In2Ga3AlP6 (space group P-4m2); PET-MAD-S 1.6 (machine-learned potential); frequency of the lowest Γ-point optical mode (negative values denote imaginary frequencies) 55.27 1/cm; mean phonon thermal conductivity κph at a temperature of 300 K 32.96 W/(m·K); κph(300 K) perpendicular to the c axis 38.22 W/(m·K); κL,c(300 K) 22.45 W/(m·K); average lattice thermal conductivity of the isotopically pure crystal at 300 K 33.82 W/(m·K)
ordered Al0.5In0.25Ga0.25 (space group P4/mmm, No. 123); GGA-PBEsol; E_form 0.10 eV per atom
SrZnAl2O5 (space group C2, No. 5); r²SCAN (remark: without LO-TO splitting); maximum zone-center phonon frequency (no LO-TO splitting) 891 1/cm
Ba2LaTaO6 (space group C2/m, No. 12); MACE-MPA-0 (machine-learned potential); atomic volume 16.6 A^3/atom
Cs4Cd2SnSi (space group Amm2, No. 38), on the lattice of Cs4Zn2SnSi; OFR2; computed minimum direct band gap 0.369 eV
Cd4Zn2Se5Te (space group P3m1), at 1 GPa; N12; atomic volume 26.9 A^3/atom
Mg2SnGeO6 (space group C2/m, No. 12); r2SCAN+D3(BJ)-ATM; effective mass of electrons 0.29 m_0
Y2Ga2AlBAs6 (space group C2, No. 5); GGA-PBEsol (remark: doubtful); mean electronic dielectric constant ε∞ 13.43; static refractive index n(0) averaged over directions 3.665
Ta4Mo5 (space group P-3m1, No. 164); r²SCAN; electron-phonon resistivity at 300 K 5.3 uOhm cm
CdZn5S4Se2 (space group P3m1, No. 156), at 1 GPa; r²SCAN; lattice constant a 3.905 Å; unit-cell parameter c 19.28 Å; density ρ 4.731 g/cm³; average nearest-neighbor distance 2.352 Å; shortest Se–neighbor distance in the first coordination shell 2.419 Å; d_max from Se to its first coordination shell 2.620 Å
Na2InGaS4 (space group I-4); GGA-PBEsol; atomic volume 24.3 A^3/atom
K2Na2HgAs2 (space group R-3m); HSE; E_form -0.47 eV per atom